Calculated properties

At the DFT-r2SCAN level, Mg6Ni5 (space group Immm) shows a states at the Fermi level of 0.36 per eV per atom.